Calculated properties

According to HISS+SOC, Pb3SnS3Se (R3m, #160) (remark: doubtful: the gap is so narrow that the bands may be inverted) has an average electron effective mass of 0.08 m_e.
At the HISS+SOC level, HgZn2S2Se (P3m1, #156) shows an average electron effective mass of 0.15 m_e.